When monoclinic rubidium lanthanum tungstate (RbLaW<sub>2</sub>O<sub>8</sub>) in C2/m is calculated with r²SCAN, the bulk modulus is 93 GPa. We ran r²SCAN on Ag4Cl2F3 in C2/c and found that its magnetic moment is 0.00 μB per atom. When orthorhombic Rh<sub>5</sub>Si<sub>2</sub>B in Pbam is calculated with r²SCAN, the plasma frequency is 2.48 eV, the rms Fermi velocity is 2.84 ×10⁵ m/s, the resistivity times mean free path is 24.9 ×10⁻¹⁶ Ω m², the lowest plasma frequency is 1.95 eV, the highest plasma frequency is 2.82 eV and the resistivity times mean free path along best axis is 20.1 ×10⁻¹⁶ Ω m². We ran r²SCAN+rVV10 on triclinic Au2UI8 in P-1, triclinic and found that its sizes of spin moments (with spin-orbit coupling, U) is 1.36 μB. When V2Mo4Al3C3 in C2/c is calculated with r²SCAN, the field gradient Vzz (V) is 1.37 ×10²¹ V/m², the field gradient's asymmetry (V) is 0.08, the quadrupole coupling size (V) is 1.73 MHz and the highest NQR line (V) is 0.370 MHz. We ran r²SCAN on orthorhombic Sr<sub>3</sub>IrGe<sub>3</sub> in Cmcm and found that its calculated band gap with spin-orbit coupling is 0.00 eV. We ran r²SCAN+rVV10 on triclinic C<sub>11</sub>H<sub>16</sub>Cl<sub>2</sub>CuN<sub>4</sub> in P-1 and found that its formation energy is -0.17 eV per atom. When coesite (SiO2) in C2/c is calculated with r²SCAN, the electron density of states mass is 0.48 m_e, the effective density of conduction states at 300 K is 8.3e+18 per cm³, the distance to the next conduction band is 2.56 eV, the hole mass is 3.6 m_e, the hole density of states mass is 4.3 m_e and the effective density of valence states at 300 K is 2.2e+20 per cm³. When tetragonal Ca<sub>5</sub>InSn<sub>4</sub> in P4/mmm is calculated with r²SCAN, the absorption of a small sphere in water (400 to 700 nm) is 26 μm²/μm³ and the absorption of a small sphere in water (700 to 1350 nm) is 4.0 μm²/μm³. When Cs2S5 in P212121 is calculated with r²SCAN+rVV10 shifted to the HSE06 gap, the calculated onset above band gap is 0.03 eV, the onset of direct absorption at 10 per μm is 3.11 eV, the direct absorption at 589 nm is 0.00 per μm and the efficiency of an ideal solar cell 0.5 μm thick by direct absorption is 7.8 %. When TlSrMnCl6 in P-3 is calculated with r²SCAN+U+rVV10, the Curie Weiss temperature is -48 K. We ran r²SCAN on trigonal Y<sub>2</sub>Sc<sub>3</sub>S<sub>4</sub> in P-3m1 and found that its states at the Fermi level is 0.65 per eV per atom. We ran r²SCAN on hexagonal La<sub>6</sub>Ni<sub>4</sub>RuAl<sub>3</sub>Sn in P-6m2 and found that its electrons per atom (filled shells, Sn 5p) is 3.0 and its band centre from the Fermi level (filled shells, Sn 5p) is -1.47 eV. We ran HSE on orthorhombic HgPbP<sub>14</sub> in Pnma and found that its calculated band gap with spin-orbit coupling is 1.99 eV. We ran r²SCAN on Hf2Ni2Pd2InAl in P-4m2 and found that its mean Bader basin volume (Hf) is 13.2 Å³, its mean Bader basin volume (Ni) is 16.1 Å³, its mean Bader basin volume (Pd) is 20.5 Å³, its mean Bader basin volume (In) is 17.5 Å³ and its mean Bader basin volume (Al) is 9.1 Å³. When orthorhombic Ba<sub>4</sub>AgGe<sub>3</sub> in Pmm2 is calculated with r²SCAN, the field gradient Vzz (Ag) is -15.6 ×10²¹ V/m² and the field gradient's asymmetry (Ag) is 0.75. When Bi3GeS6 in Cmc21 is calculated with r²SCAN+rVV10, the field gradient Vzz (Ge) is -3.43 ×10²¹ V/m², the field gradient's asymmetry (Ge) is 0.45, the quadrupole coupling size (Ge) is 16.3 MHz and the highest NQR line (Ge) is 2.66 MHz. We ran r²SCAN+U on trigonal Ba<sub>3</sub>Fe<sub>2</sub>ScO<sub>9</sub> in P-3m1 and found that its states at the Fermi level per eV per atom of its element (Ba 5d) is 0.011, its states at the Fermi level per eV per atom of its element (Fe 3d) is 0.14, its states at the Fermi level per eV per atom of its element (Sc 3d) is 0.051 and its states at the Fermi level per eV per atom of its element (O 2p) is 0.37. We ran r²SCAN on tetragonal ScMgCu<sub>4</sub>Sn<sub>2</sub> in P4/mmm and found that its shear modulus is 37.1 GPa, its Young's modulus is 99.2 GPa, its Poisson ratio is 0.34, its density is 7.26 g/cm³, its hydrostatic bulk modulus is 101 GPa and its universal anisotropy index is 1.8. We ran r²SCAN on tetragonal Zr<sub>2</sub>Pt<sub>3</sub>Zn in P4mm and found that its interband ε2 (3 eV) is 17 and its interband ε2 (5 eV) is 14. We ran HSE on monoclinic Tl3Ba2USe6 in C2/m, monoclinic and found that its calculated least direct gap is 1.91 eV. When tetragonal Y<sub>4</sub>SiSb<sub>2</sub> in I-42d is calculated with r²SCAN+rVV10, the electrons per atom (filled shells, Sb 5p) is 3.8 and the band centre from the Fermi level (filled shells, Sb 5p) is -3.08 eV. We ran HSE on monoclinic La<sub>2</sub>P<sub>3</sub>N<sub>7</sub> in C2/c and found that its calculated band gap is 3.96 eV. We ran r²SCAN on hexagonal Gd3MnAlS7 in P63, hexagonal and found that its largest spin moment within a sphere is 6.98 μB and its best other order less best altermagnet is -0.5 meV per magnetic atom. When rhombohedral Mn<sub>2</sub>(PO<sub>4</sub>)<sub>3</sub> in R-3 is calculated with r²SCAN+U, the magnetisation is 0.058 T and the spin polarisation at Fermi level is -99 %. We ran r²SCAN+rVV10 shifted to the HSE06 gap on rhombohedral Y<sub>2</sub>GeAt<sub>2</sub> in R-3m and found that its refractive index at 589 nm (across c) is 2.60 and its refractive index at 589 nm (along c) is 3.40. When monoclinic Bi<sub>2</sub>MgSnO<sub>6</sub> in P2<sub>1</sub>/c is calculated with HSE, the calculated least direct gap is 4.17 eV, the calculated band gap with spin-orbit coupling is 3.50 eV and the calculated least direct gap with spin-orbit coupling is 3.63 eV. We ran r²SCAN on Ti3Ta4W2 in P-1 and found that its magnetic moment is 0.19 μB per atom. We ran r²SCAN on Ce2O(CN2)2 in C2/c and found that its volume is 13.5 Å³ per atom. We ran r²SCAN on FeCu5Al2 in P4/mmm and found that its interband ε2 (0.5 eV) is 44, its interband ε2 (0.75 eV) is 39, its interband ε2 (1 eV) is 36, its interband ε2 (1.25 eV) is 25, its interband ε2 (1.5 eV) is 22 and its interband ε2 (2 eV) is 12. When trigonal LiCaVF<sub>6</sub> in P312 is calculated with r²SCAN+U, the electron mass (along c) is 29 m_e. When orthorhombic SrLaAuTe<sub>2</sub>S in Cmcm is calculated with r²SCAN+rVV10, the energy above hull is 98 meV/atom, the cohesive energy is 4.58 eV/atom, the density is 6.82 g/cm³ and the formation energy with spin-orbit coupling is -1.566 eV/atom.